DFT results

Mg2PdGa3 in P63/mmc, Al substituting for Ga, 1 in 18 | PBEsol | substitution energy E_sub: -0.08 eV
LaGa3 in C2/m, Sn substituting for Ga (site 3 of 3), 1 in 24 | r2SCAN | substitution energy E_sub: 0.73 eV
trigonal dihafnium sulfide in P-3m1, #164, Zr-on-Hf substitution, 1 of 18 replaced | PBEsol | substitution energy E_sub: -0.15 eV
trigonal Hf3S3Se2Te in P3m1, #156, Sb-on-Te substitution, 1 of 4 replaced | rVV10 | substitution energy E_sub: 1.16 eV
tetragonal Ca2Zn4Ga3Si in P-4m2, #115, In-on-Zn substitution (site 3 of 3), 1 of 12 replaced | HSE06 | substitution energy E_sub: 0.34 eV
In2Ga6As5Sb3 in P3m1, Ge substituting for Sb (next to 1 Ga and 3 In), 1 in 9 | r2SCAN | substitution energy E_sub: 0.13 eV
orthorhombic Pd5CuIn2 in Pbam, #55, Pt-on-Cu substitution, 1 of 4 replaced | HSE06 | substitution energy E_sub: 0.21 eV
monoclinic Zr2Ta2WC5 in C2/m, #12, Hf-on-Zr substitution, 1 of 6 replaced | r2SCAN | substitution energy E_sub: -0.11 eV
tetragonal Ta4AlGe in P4/mcc, #124, Nb-on-Ta substitution, 1 of 16 replaced | r2SCAN | substitution energy E_sub: -0.09 eV
tetragonal Fe2PtNi in I4/mmm, #139, Ru-on-Fe substitution, 1 of 16 replaced | N12 (remark: doubtful: it includes the strain energy of another functional's geometry) | substitution energy E_sub: 0.66 eV
monoclinic La4Au3Ag in Pm, #6, Hf-on-La substitution (site 4 of 4), 1 of 16 replaced | r2SCAN | substitution energy E_sub: 1.41 eV
CsAuH3 in I4/mmm, Rb substituting for Cs, 1 in 6 | PET-OMat-S (machine-learned potential) | substitution energy E_sub: 0.12 eV
monoclinic GaAl6NP6 in Cm, #8, Mg-on-Al substitution (site 2 of 6), 1 of 18 replaced | PET-OMAD-S (machine-learned potential) | substitution energy E_sub: 1.07 eV
hexagonal Sr4Pd5Zn3 in P-6m2, #187, Hg-on-Zn substitution (site 2 of 2), 1 of 9 replaced | SevenNet-l3i5 (machine-learned potential) | substitution energy E_sub: -0.14 eV
Ta2Pt in I4/mcm, Hf substituting for Ta, 1 in 16 | PBEsol | substitution energy E_sub: -0.45 eV
ZrGeO4 in I41/a, Ag substituting for Ge, 1 in 4 | PET-OMat-S (machine-learned potential) | substitution energy E_sub: 7.11 eV
orthorhombic Rb2MnSe2 in Ibam, #72, Na-on-Rb substitution, 1 of 12 replaced | PBEsol (remark: not the ground state) | substitution energy E_sub: 0.52 eV
trigonal Hf3RhCu2Al3 in P31m, #157, Ag-on-Rh substitution, 1 of 6 replaced | mBEEF (remark: doubtful: it includes the strain energy of another functional's geometry) | substitution energy E_sub: 2.14 eV
monoclinic TiV5 in C2/m, #12, Zr-on-Ti substitution, 1 of 4 replaced | HSE06 | substitution energy E_sub: 0.36 eV
wurtzite zinc(II) selenide, Pb-on-Zn substitution, 1 of 18 replaced | HSE06 | substitution energy E_sub: 1.75 eV
tetragonal zirconium monosulfide in P4/nmm, #129, Bi-on-Zr substitution, 1 of 16 replaced | PET-OMAD-S (machine-learned potential) | substitution energy E_sub: 3.70 eV
rutile lead(IV) oxide, Si-on-Pb substitution, 1 of 8 replaced | BEEF-vdW | substitution energy E_sub: -3.69 eV
orthorhombic strontium hafnium oxide in Cmcm, #63, Ca-on-Sr substitution (4-fold site), 1 of 8 replaced | r²SCAN+D3(BJ) | substitution energy E_sub: 0.18 eV
Sc2InN3 in Pmmm, Zn substituting for In, 1 in 4 | PBEsol | substitution energy E_sub: 0.88 eV